monoclinic HfO2, (La(Hf) + Cu(i)) complex, net spin 1 μB at charge +1 and 0 μB at charge 0
functional: HISS
remark: one vibration describes it poorly; such values missed their lab check
Huang Rhys factor (charge +1, from the geometry of charge 0): 74
effective phonon energy (charge +1, along the +1/0 configuration coordinate): 24 meV
Huang Rhys factor (charge 0, from the geometry of charge +1): 72
effective phonon energy (charge 0, along the +1/0 configuration coordinate): 18 meV
emission width at 0 K (electron capture at charge +1): 0.45 eV

α-quartz O2Si (No. 154), (Al(Si) + V(O)) complex, net spin 0 μB at charge +1 and 1 μB at charge 0, in a metastable form at charge 0
functional: HISS
remark: one charge is never the lowest (negative U); one vibration describes it poorly; from an extrapolated curve; such barriers missed their lab check, and real ones can be far lower
classical capture barrier from the configuration-coordinate curves (electron capture at charge +1): 0.01 eV
Marcus capture barrier (electron capture at charge +1): 0.02 eV